Computed values

* Sr₄LaTi₅O₁₅ (C2/m, No. 12): r2SCAN+U magnetic moment 0.04 μB per atom
* Sr₂FeAuO₆ (C2/m, No. 12): r2SCAN+U magnetic moment 0.00 μB per atom
* KAg₂CrCl₆ (R3, No. 146): r2SCAN+U+rVV10 magnetic moment 0.30 μB per atom
* Na₃CaPu₂S₆ (C2/m, No. 12): DFT (r2SCAN) magnetic moment 0.75 μB per atom
* Ni(NO3)2 (Pmn21): r2SCAN+U magnetic moment 0.00 μB per atom
* HfCoNiZn (F4̄3m, No. 216): DFT (r2SCAN) magnetic moment 0.00 μB per atom
* Mn₂CrGe (Fm3̄m, No. 225): DFT (r2SCAN) magnetic moment 0.99 μB per atom
* VFePd₆ (P4/mmm, No. 123): DFT (r2SCAN) magnetic moment 0.74 μB per atom
* Ba₅O(PO₄)₃ (P6₃/m, No. 176): DFT (r2SCAN) magnetic moment 0.00 μB per atom
* SrFeO₂I (C2/m, No. 12): r2SCAN+U magnetic moment 0.00 μB per atom
* Sc₉Mg₃O₂ (P3̄m1, No. 164): DFT (r2SCAN) magnetic moment 0.04 μB per atom
* K₂TaCl₆ (potassium hexachlorotantalate(IV)) (I4/mmm, No. 139): r2SCAN+rVV10 magnetic moment 0.00 μB per atom
* Na₄ScPu₃S₈ (R3̄m, No. 166): DFT (r2SCAN) magnetic moment 0.94 μB per atom
* Li₂Ti₂RhIrGa₂ (P4̄m2, No. 115): DFT (r2SCAN) magnetic moment 0.20 μB per atom
* Fe₂CoIr₅ (I4/mmm, No. 139): DFT (r2SCAN) magnetic moment 0.00 μB per atom
* CaRuBO5 (C2/c): DFT (r2SCAN) magnetic moment 0.00 μB per atom
* Ni2Pt3O8 (C2/m): r2SCAN+U magnetic moment 0.00 μB per atom
* ZrMn₆AlSn₅ (P6̄m2, No. 187): DFT (r2SCAN) magnetic moment 0.00 μB per atom
* Sc₂Zn₃Al (Fmmm, No. 69): DFT (r2SCAN) magnetic moment 0.10 μB per atom
* KFeCl₄ (potassium tetrachloroferrate(III)) (Pnna, No. 52): r2SCAN+U+rVV10 magnetic moment 0.00 μB per atom
* K₃LiIr₂O₉ (P6₃/mmc, No. 194): DFT (r2SCAN) magnetic moment 0.00 μB per atom
* Tl₄PaU₃O₁₂ (Im3̄m, No. 229): r2SCAN+U magnetic moment 0.00 μB per atom
* Hf2VTe4 (C2/m): r2SCAN+rVV10 magnetic moment 0.00 μB per atom
* Mg₇TiH₁₆ (Fm3̄m, No. 225): DFT (r2SCAN) magnetic moment 0.00 μB per atom